Simulation summary

PBEsol + transition-state theory with r2SCAN vibrations predicts that calcium monosilicide (space group Cmcm) (0.2 at% Ca above stoichiometry) (remark: the same calculation in r2SCAN missed its lab check on diffusion in compounds; a lower path may exist) has an activation energy for net-transport (not tracer) diffusion of Ca along the a axis at 300 °C of 2.88 eV, a lg D of Ca parallel to a at 100 °C, mass-transport diffusivity rather than tracer diffusivity, D in cm² s⁻¹ of -41.1, a lg D of Ca parallel to a at 300 °C, mass-transport diffusivity rather than tracer diffusivity, D in cm² s⁻¹ of -27.5 and a lg D of Ca parallel to a at 400 °C, mass-transport diffusivity rather than tracer diffusivity, D in cm² s⁻¹ of -23.7.